Calculated properties

Crystal & Space group & Case & Method & Computed E$_{g}$ [eV] \\
\hline
F$_{6}$HfSr & R$\bar{3}$m & - & HSE06 hybrid DFT & 8.99 \\
AlSnTe$_{3}$ & P$\bar{3}$1m & +1% (0001) biaxial strain & HSE06 hybrid DFT & 0.89 \\